With r2SCAN meta-GGA, we obtain for Pt17WLa27 [#1] a formation energy from the elements of -0.95 eV atom⁻¹.
With r2SCAN meta-GGA, we obtain for wolframite-type WNiO4(010) surface a γ_surf of 0.78 J/m2.